Computed values

HSE06 on r2SCAN geometries gives a Zn atom (bonded to 6 O; to 4 O without the defect; 3.49 Å from the defect) at an O vacancy (charge 0; the missing O was bonded to 1 In, 1 Ga and 2 Zn; nearest metals In at 1.6 Å, Zn at 1.8 Å, Ga at 2.3 Å, Zn at 2.8 Å and Ga at 3.4 Å) in InGaZnO₄ (amorphous, quench rate = 270 K/ps) (remark: such values missed their lab check; a learned potential made the glass) a ⁶⁷Zn quadrupolar coupling constant C_Q of -22.9 MHz.